Simulation summary

* W₄Al₃B₄ (P4₂/nmc): r²SCAN+rVV10, with independent particles film extinction coefficient at 193 nm 2.54, thin-film refractive index (n) at λ = 193 nm 2.48, thickness for OD 3 at 193 nm 40 nm